Computed values

Crystal	Space group	Functional	Formation energy [eV per atom]	lab value
cubic TaSn	P2_13, no. 198	r²SCAN	0.1	-
orthorhombic Sn3Se3S	Cmcm, no. 63	r²SCAN+rVV10	-0.4	-
hexagonal Sc6FeSb2	P-62m, no. 189	r²SCAN	-0.6	-
trigonal AmSiBO5	P3_1, no. 144	r²SCAN	-3.0	-
hexagonal SrZnGe	P6_3/mmc, no. 194	r²SCAN	-0.6	-
Ni7(TeO3)6Cl2	R-3	r²SCAN+U	-1.2	-
trigonal BaYbCu2P2	P-3m1, no. 164	r²SCAN	-1.0	-
hexagonal Ti6CrSb2	P-62m, no. 189	r²SCAN	-0.3	-
orthorhombic GdSnGe	Cmcm, no. 63	r²SCAN	-0.7	-
TiFePd4	Cmmm	r²SCAN	-0.4	-
Nb3Mn2Co7	R-3m	r²SCAN	0.0	-
monoclinic La6IrPd2	P2_1/c, no. 14	r²SCAN	-0.6	-
triclinic Zn3(PO4)2·4H2O	P-1, no. 2	r²SCAN	-1.6	formation enthalpy = -4077.8 kJ/mol for Zn3(PO4)2(H2O)4 (parahopeite, 298 K)
monoclinic Ca2Bi10O17	Cm, no. 8	r²SCAN+rVV10	-1.5	-
tetragonal YMg6Ag2	P4/mmm, no. 123	r²SCAN	-0.1	-
tetragonal Co2AgAl3	P4/mmm, no. 123	r²SCAN	-0.4	-